Task: estimate the r2SCAN molecular dynamics result for one impact of a neutral 25 eV Ar atom on amorphous SiO$_{2}$ with OSiMe3 and OH coverages of 2.1 and 2.1 nm⁻² respectively (incident along the normal, aimed at a point 0.1 Å from the highest Si atom, on a line that passes 1.55 Å from H 1.8 Å above the top and 1.67 Å from H 1.9 Å above the top, slab at 0 K, depths below the host's highest atom, negative above it) (remark: one trajectory, not a mean; a learned potential made the glass).
Answer: shortest projectile–atom distance in the 49.1 fs snapshot 2.20 Å, shortest projectile–atom distance in the 72.6 fs snapshot 2.75 Å, shortest projectile–atom distance in the 94.1 fs snapshot 3.00 Å and shortest projectile–atom distance in the 115.6 fs snapshot 3.25 Å

Q: What does LAK on r2SCAN geometries give for an O atom (bonded to 2 In and 1 Ga; 3.43 Å from the defect) at an O vacancy holding one H (charge -1; as H on metal; the missing O was bonded to 2 In and 1 Ga; nearest metals In at 1.6 Å, In at 2.1 Å, Ga at 2.4 Å, Zn at 3.6 Å and In at 3.9 Å) in a-In–Ga–Zn–O with cation ratio In:Ga:Zn = 10:1:1 (remark: such values missed their lab check; a learned potential made the glass; it may ionize in a larger cell; metals trap two of the electrons, and in HSE06 such forms are almost never as stable as charge +1)?
A: The ¹⁷O C_Q is 4.43 MHz.

Q: What does RPBE-D3//r2SCAN+rVV10 give for SiMe3Cl adsorbed on Si(111), with one OH on each top Si atom (coverage 0.87 per nm², intact) (remark: not checked against measurements; an idealized termination)?
A: The adsorbate binding energy E$_{b}$ (more negative = stronger binding) is -0.41 eV.

Q: What does r2SCAN+rVV10 give for a gain peak (mostly the rock of CH3 bonded to N; the 3rd highest in wavenumber of 3 such) in the infrared difference spectrum (after less before, reacting groups only, field normal to the surface, 20 cm-1 line width) of the step SiMe3(NMe2) → SiMe3* + NMe2* on bare monoclinic ZrO2(-111) (1.3 nm² cell) (remark: such values missed their lab check in r2SCAN+rVV10; the product may have lower forms)?
A: The wave number (harmonic) is 1042 cm^-1.

Task: estimate the HSE06 on r2SCAN geometries result for an O atom (bonded to 2 Ga and 2 Zn; to 2 Ga and 1 Zn without the defect; 2.68 Å from the defect) at an O vacancy holding two H (charge +2; as one H on metal and a hydroxyl; the missing O was bonded to 2 Ga and 1 Zn; nearest metals Zn at 1.7 Å, Ga at 1.8 Å, Ga at 3.0 Å, Ga at 3.1 Å and Ga at 3.6 Å) in amorphous Ga-Zn oxide (Ga:Zn = 1:1) (remark: such values missed their lab check; a learned potential made the glass; includes a lasting rearrangement of the glass).
Answer: ¹⁷O C_Q 2.65 MHz

Task: estimate the DD-RSH-CAM result for Bi on S's site in wurtzite CdS (space group P63mc) (remark: a further charge may be stable; this method missed its lab check).
Answer: highest stable defect charge state 3 e and q$_{min}$ (lowest stable charge state) -1 e

Q: What does collision-limit rate theory on ωB97M-V//ωB97X-D3(BJ) give for the gas-phase protolysis Co(tmeda)Cl2 + HN(CH3)2 → Co(N(CH3)2)(tmeda)Cl + HCl (tmeda: tetramethylethylenediamine) (remark: this method missed its lab check on rates; no saddle was found, and the real rate may be far lower)?
A: The decadic logarithm of an upper limit on the reaction rate constant in cm³ per molecule per second at 100 °C in the high-pressure limit is -29.3, the decadic logarithm of an upper limit on the reaction rate constant in cm³ per molecule per second at 200 °C in the high-pressure limit is -25.4, the decadic logarithm of an upper limit on the reaction rate constant in cm³ per molecule per second at 300 °C in the high-pressure limit is -22.7 and the decadic logarithm of an upper limit on the reaction rate constant in cm³ per molecule per second at 400 °C in the high-pressure limit is -20.9.

Q: What does optB88-vdW//rev-vdW-DF2 give for the CH$_{3}$CH$_{2}$I* → CH$_{3}$CHI* + H* step on an Ru(0001) slab with 1.9 chd per nm² already adsorbed (1.59 nm² cell, chd: 1,3-cyclohexadiene) (remark: the same calculation in rev-vdW-DF2 missed its lab check on clean surfaces' barriers; only an estimate, as no saddle converged; the clean surface's cell may differ in width; the clean surface's value is doubtful; further bonds break past the saddle; the top lies below the separated reactants or products)?
A: The ΔE$_{a}$,app (covered − clean), with gas-phase reference states is 0.53 eV.

Q: What does HSE06 on r2SCAN geometries give for an O atom (bonded to 2 In and 1 Ga; 3.96 Å from the defect) at an O vacancy (charge 0; the missing O was bonded to 1 In, 2 Ga and 1 Zn; nearest metals Ga at 1.8 Å, In at 1.8 Å, Zn at 2.5 Å, Ga at 2.5 Å and Ga at 3.5 Å) in amorphous In-Ga-Zn oxide (In:Ga:Zn = 3:2:1) (remark: such values missed their lab check; a learned potential made the glass)?
A: The ¹⁷O C_Q is 2.03 MHz.

Q: What does r2SCAN+rVV10 give for Au_1 on Ag(100)?
A: The d$_{min}$(adatom–Ag) at the saddle point of the lowest-energy hopping path is 2.63 Å, the adatom z coordinate at the saddle point of the easiest hop, with the clean surface's topmost atom at z = 0 is 2.11 Å, the Bader partial charge at the lowest-barrier hop's transition state is -0.35 e and the magnitude of the adatom's Hirshfeld spin moment at the transition state of the lowest-barrier hop is 0.00 μB.

Task: estimate the HSE06 ΔSCF result for a Si atom (bonded to 1 O at 1.82 Å and 3 C at 1.85 to 1.86 Å; 1.9 Å from the defect's centre; 2.3 Å into the 4H-SiC from the interface) at a C vacancy (charge 0; 2.2 Å into the 4H-SiC from the interface) in a stack of SiO2 on 4H-SiC(11-20) (remark: atoms' shifts narrowly missed their lab check; one small model of the interface; atoms move off their sites; the frozen core made Si's shifts 12% too large in test molecules).
Answer: ΔBE(Si 2p) vs. the interior average of defect-free 4H-SiC 1.11 eV

Q: What does B3LYP-D4/C-PCM give for the second intermediate in the aqueous cleavage of the Si-O bond of SiF3-OAl(OH)2(H2O) (a cluster model of a silicate of Al) by HF2⁻ (3 further explicit waters, etchant at 1 mol/L, associative path; at this point: adduct)?
A: The Si–O_LG distance (LG: leaving group) is 1.695 Å.